DFT results

- silver(I) cyanide (AgCN) (R3m, #160): rev-vdW-DF2 volume 18.2 Å³/atom